We ran rev-vdW-DF2 on the band of the antisymmetric deformation of CH3 bonded to C (4 modes per cell) at the reacting site after the step O-H* + Hf(MeCp)2Me(OMe) → O-Hf(MeCp)2Me* + MeOH on Q³ α-cristobalite SiO2(101) surface (4.9 SiOH nm⁻²) (lateral cell size 1.6 nm²) (remark: such values missed their lab check in r2SCAN+rVV10; the product may have lower forms) and found that its harmonic band position averaged over modes with intensities as weights is 1446 cm^-1.
When Ga on Al's site at the Al core of the 90° Shockley partial in AlSb (F-43m) (Burgers vector 1/6⟨112⟩, line along ⟨110⟩, glide plane (111), core structure: glide set, with the double-period reconstruction, one defect per 17.5 Å of line) is calculated with r²SCAN (remark: this method missed its lab check in Si), the defect–dislocation binding energy for q = 0, positive for attraction is 0.23 eV.
We ran DD-RSH-CAM on cadmium-site antimony in CdMg3Te4 (P-43m) (ordered phase of the alloy) (remark: a charge may not be stable) and found that its highest thermodynamically stable charge state is 3 e and its q_min (lowest stable charge state) is -2 e.
When germanium-site ruthenium in rutile GeO2 (P4_2/mnm) (total magnetic moment 3 μB for q = +1 and 2 μB for q = 0) is calculated with HSE06 (remark: such values missed their lab check), the lattice relaxation energy in charge state +1, starting from the relaxed structure of charge state 0 is 0.71 eV, the Huang–Rhys factor S for relaxation in charge state +1 from the geometry of charge state 0 is 10, the ħω_eff, charge state q = +1, along the +1/0 configuration coordinate is 58 meV, the lattice relaxation energy in charge state 0, starting from the relaxed structure of charge state +1 is 0.72 eV, the Huang–Rhys factor S for relaxation in charge state 0 from the geometry of charge state +1 is 10 and the ħω_eff, charge state q = 0, along the +1/0 configuration coordinate is 59 meV.
When an additional He atom in a-WN (in one cell, at the most stable site, with nearby atoms N 2.18, N 2.20, N 2.40, W 2.68, W 2.81, W 2.93, W 3.00, W 3.01, W 3.07, W 3.10, W 3.28, W 3.40 Å away, without zero-point energy) is calculated with RPBE on rescaled r²SCAN geometries (remark: not checked against measurements; a learned potential made the glass), the E_sol per atom at the most stable site, He gas reference is 1.02 eV.
We ran optB88-vdW//rev-vdW-DF2 on the elementary step CH3C(CH2)N* → CH3CN* + CH2* over the Si termination of CoSi2(111) in the presence of preadsorbed nitrogen (5.4 atoms/nm²) (simulation cell of 1.12 nm² in the surface plane) (remark: the same calculation in rev-vdW-DF2 missed its lab check on clean surfaces' barriers; the surface itself rearranges; the layer rearranges into a lower form than its reference; the layer has a lower arrangement that the search missed; the barrier may be too high, as the path starts above the reactants' lowest state; may include a further rebuilding of the surface; the layer is metastable) and found that its reverse barrier height, Eb,rev, from products at infinite separation on the surface is 1.09 eV.
When arsenic-site tin in GaAs (total magnetic moment 1 μB for q = 0 and 0 μB for q = -1) is calculated with HISS (remark: such values missed their lab check), the vertical transition energy for radiative electron capture, initial charge state 0 is 1.18 eV and the vertical photoionization energy for hole emission from charge state 0 is 0.54 eV.
When F/W(100) with 10.0 F atoms nm⁻² adsorbed on the originally clean surface (lateral cell area of 0.80 nm²) is calculated with r²SCAN+rVV10 (remark: from a provisional projection; r2SCAN+rVV10's magnetism here may be an artefact), the average F–W ICOHP of added F bonded to 1 W is -6.57 eV and the ICOBI_avg (F–W) for added F with 1 F–W bonds is 0.75.
We ran r²SCAN on an O atom (bonded to 3 Ga; 2.83 Å from the defect) at an O vacancy (charge +2; the missing O was bonded to 3 Ga; nearest metals Ga at 2.2 Å, Ga at 2.5 Å, Ga at 2.5 Å, Ga at 3.0 Å and Ga at 3.6 Å) in amorphous Ga2O3 (remark: such values missed their lab check; a learned potential made the glass) and found that its ¹⁷O quadrupole coupling constant (C_Q) is 4.91 MHz and its EFG asymmetry parameter η is 0.75.
When a Zn atom (bonded to 5 O; 3.36 Å from the defect) at an O vacancy (charge +2; the missing O was bonded to 4 Zn; nearest metals Zn at 1.9 Å, Zn at 2.0 Å, Zn at 2.3 Å, Zn at 2.4 Å and Ga at 2.9 Å) in amorphous GaZnO_x (Ga/Zn = 1/5) is calculated with r²SCAN (remark: not checked against measurements; a learned potential made the glass; without the cell's charged background, about 0.2 eV higher per unit of positive charge; with the core hole its sign may differ), the initial-state Zn 1s core-level shift (CLS) from the mean Zn binding energy in the defect-free film is 0.06 eV and the Zn 1s binding energy shift without final-state effects, relative to the same atom in the absence of the defect is -0.11 eV.
When a surface O atom (bonded to 2 Hf, and to Si of the adsorbate; level with the adsorbate-free surface's top heavy atom) beside intact adsorbed Si2H6 on clean (-111) face of HfO2 in the monoclinic phase (adsorbed at an areal density of 0.76/nm²) is calculated with r²SCAN on r²SCAN+rVV10 geometries (remark: at best metastable, as a reacted form is lower), the O Bader charge (ground state) is -1.45 e and the Bader charge of O with the core hole (hole charge included) is -0.87 e.
We ran r²SCAN+rVV10 on a C atom (bonded to 3 H and N; one of 2 alike) of intact adsorbed SiMe3(NMe2) on bare In0.5Ga0.5As(110) (coverage 0.69 per nm²) (remark: the alloy is an ordered stand-in) and found that its shortest C–H bond is 1.09 Å, its distance from C to its farthest bonded H neighbor is 1.10 Å, its carbon–nitrogen bond length is 1.48 Å and its vertical position with respect to the top non-H surface atom prior to adsorption is 1.6 Å.
When the dissociation of adsorbed MeCp into cyclo[C(CH2)CHCHCHCH]* and H* on Ir(100) is calculated with rev-vdW-DF2 (remark: this method missed its lab check), the forward activation barrier from the adsorbed reactant is 0.55 eV.
We ran rev-vdW-DF2 on HfCp2(NH)Cl adsorbed on Hf/N-terminated HfN(100) and found that its shortest interfacial Hf–N bond, adsorbate Hf to surface N is 2.24 Å, its nearest-neighbor distance from adsorbate Hf to surface Hf is 3.14 Å, its shortest interfacial C–Hf bond, adsorbate C to surface Hf is 2.69 Å, its shortest interfacial Cl–Hf bond, adsorbate Cl to surface Hf is 2.55 Å, its shortest interfacial N–Hf bond, adsorbate N to surface Hf is 2.06 Å and its max. Hf-C bond length (adsorbate) is 2.61 Å.
We ran HSE06+D3(BJ)//r²SCAN+rVV10 on a single H adatom on the uncovered anatase TiO2(101) surface (remark: not checked against measurements; the program warned about an electronic state) and found that its E_ads (vs. isolated atom, negative = bound) is -2.016 eV.
When niobium-site platinum in B-Nb2O5 (C2/c) is calculated with r²SCAN with HSE06 band edges, the highest thermodynamically stable charge state is 2 e.